First-principles data

At the GGA-PBEsol level, Pd2CuIn [P4/mmm] shows an average volume per atom of 15.0 Å³ per atom.
According to HSE, Li4CuNCl2 [Immm] has an average volume per atom of 15.6 Å³ per atom.